Crystal	System	Functional	Remark	Result
otherwise H-terminated Si(001)-(2×1)	reaction C2H5* → H* + C2H4(g) (β-hydride elimination; the group's β H atom goes to the Si atom that bore the alkyl) at the two atoms of one dimer (Si-C2H5 and Si-H), 2.36 nm² cell	transition-state theory on HSE06-D3(BJ)//r2SCAN+rVV10	not checked against measurements	log10(k/s⁻¹) at 400 °C -13.0; log10(k/s⁻¹) at 600 °C -6.9; log10(k/s⁻¹) at 800 °C -3.1; log10(k/s⁻¹) at 1000 °C -0.5
OH-covered SiO$_{2}$ (0001) surface (α-quartz model) with 9.7 silanediol-type hydroxyls per nm², counted as OH	etch step (*O)2Si(OH)2 + HF(g) + NH3(g) → (*O)SiF(OH)2 + *OH + NH3(g) (HF breaking the Si-O back bond, with NH3 as the proton's relay), 1.44 nm² cell	transition-state theory on rev-vdW-DF2//r2SCAN+rVV10	r2SCAN+rVV10 missed its lab check on barriers; a lower path may exist; the products lie above the transition state	log10(k/s⁻¹) from the adsorbed state at 25 °C -14.3; log10(k/s⁻¹) from the adsorbed state at 250 °C -3.3; log10(k/s⁻¹) from the adsorbed state at 600 °C 2.6